Computed values

1. HfSnS2Se2 in C2/m, No. 12, chlorine incorporated on the sulfur sublattice (next to 3 Sn), 1/8 substitution: HSE06+D3(BJ) calculated largest Eg near the Fermi energy 1.169 eV, calculated HOMO-LUMO gap 0.000 eV
2. Fe4Pt5Pd in P4/mmm, No. 123: r2SCAN electronic DOS in a window of about ±0.4 eV centered on the Fermi energy 0.683 states/eV per atom, degree of spin polarisation around EF -45.10 %, largest single-site spin moment (m_max) 3.287 μB
3. (001) copper molybdate-III surface, d_slab = 5.8 Å: r2SCAN (remark: not the ground state) ionization potential (IP) 7.0 eV
4. TiTa5Pt2 in P-4m2, No. 115, neutral missing platinum atom, 32-atom cell, chemical potentials of the pure elements: r2SCAN defect formation energy 5.7 eV
5. Hf5ZrVN7 in R3m, No. 160, carbon incorporated on the nitrogen sublattice (site 5 of 7), 14.3% C substitution: GAM (remark: not the ground state; doubtful) electronic DOS in a window of about ±0.4 eV centered on the Fermi energy 0.422 states/eV per atom
6. (11-20) HgIn4As4Se surface in R3m, No. 160, d_slab = 4.3 Å: PBEsol surface formation energy 0.4 J m⁻²
7. MgCo2B2 in I4/mmm, No. 139: r2SCAN mean atomic volume 10 Å³ per atom
8. Ca5Al4 in C2/m, No. 12, silicon incorporated on the aluminum sublattice (next to 1 Al), 1/16 substitution: HSE06 electronic DOS in a window of about ±0.4 eV centered on the Fermi energy 0.522 states/eV per atom
9. VRuFePt in Pmmm, No. 47: r2SCAN (remark: doubtful) lattice parameter a 3.597 Å, unit-cell parameter b 3.821 Å, lattice constant c 3.977 Å
10. MnFe2Ge in Fm-3m, (110) surface, 7.9 Å film: HSE06 calculated E_gap 0.0 eV
11. Ta5W3 in Im-3m, No. 229: BLYP (remark: doubtful) ΔH_mix from the Im-3m end members W and Ta -74.77 meV/atom
12. Ta3In, (110) film, about 7 Å thick, with Pb for the outermost In: mBEEF work function Φ 4.6 eV
13. HfWSi in Pnma, C substituting for Si, 1 in 8: AM05 electronic DOS in a window of about ±0.4 eV centered on the Fermi energy 0.411 states/eV per atom
14. ordered InSe0.75S0.25 in Pm, No. 6, freestanding sheet, 1-layer: r²SCAN+rVV10 calculated E_gap 2.0 eV
15. HfSnPt2Se8 in P2/m, No. 10, indium incorporated on the hafnium sublattice, 1/4 substitution: rVV10 calculated HOMO-LUMO gap 0.000 eV
16. InAl7P2As6 in R3m, neutral Al vacancy (site 1 of 7), 48-atom cell, from the pure elements: PBEsol defect formation energy 4.0 eV